Computed values

| crystal | space group | method | remark | result |
|---|---|---|---|---|
| FePd3O6 | Cmmm, No. 65 | DFT-HSE06 | - | computed least direct gap 0.59 eV |
| Zn2O(SO4) | C2/m, No. 12 | DFT-HSE06 | - | computed least direct gap 5.45 eV; computed band gap with spin-orbit coupling 5.38 eV |
| Na2BaCuF8 | P-1, No. 2 | DFT-r2SCAN | - | computed least direct gap 1.29 eV |
| CoCr3P6Te2O24 | P1, No. 1 | DFT-HSE06 | - | computed least direct gap 2.54 eV; computed band gap with spin-orbit coupling 1.94 eV |
| CeAm2O6 | P-3m1, No. 164 | DFT-HSE06 | - | computed least direct gap 1.80 eV |
| CeCuOSe | P4/nmm, No. 129 | DFT-HSE06 | - | computed least direct gap 2.54 eV |
| C9H11Cl2NO2 | C2/m, No. 12 | DFT-HSE06 | - | computed least direct gap 6.17 eV; computed band gap with spin-orbit coupling 6.15 eV |
| NaVOF4·H2O | Pna21 | DFT-HSE06 | - | computed least direct gap 5.16 eV; computed band gap with spin-orbit coupling 5.16 eV |
| RbNa2AgO2 | Pnnm, No. 58 | DFT-HSE06 | - | computed least direct gap 3.27 eV; computed band gap with spin-orbit coupling 3.16 eV |
| KNaSeO4 | I-4, No. 82 | DFT-HSE06 | - | computed least direct gap 5.90 eV; computed band gap with spin-orbit coupling 5.87 eV |
| Rb2Mg(CO3)2 | R-3m, No. 166 | DFT-HSE06 | - | computed least direct gap 6.31 eV; computed band gap with spin-orbit coupling 6.31 eV |
| RbCrSnSe4 | Pm | DFT-HSE06 | - | computed least direct gap 1.54 eV; computed band gap with spin-orbit coupling 1.05 eV |
| Li2LaIO6 | R-3 | DFT-HSE06 | - | computed least direct gap 5.06 eV; computed band gap with spin-orbit coupling 4.91 eV; computed least direct gap with spin-orbit coupling 5.07 eV |
| La3CoWO6S3 | P63/m, No. 176 | DFT-HSE06 | - | computed least direct gap 2.03 eV; computed band gap with spin-orbit coupling 1.97 eV; computed least direct gap with spin-orbit coupling 1.99 eV |
| Cs3CePm2S6 | C2/m, No. 12 | DFT-HSE06 | 4f levels left out | computed least direct gap 2.75 eV |
| TlNpO4 | C2/c, No. 15 | DFT-r2SCAN | - | computed least direct gap 1.54 eV; computed band gap with spin-orbit coupling 1.23 eV |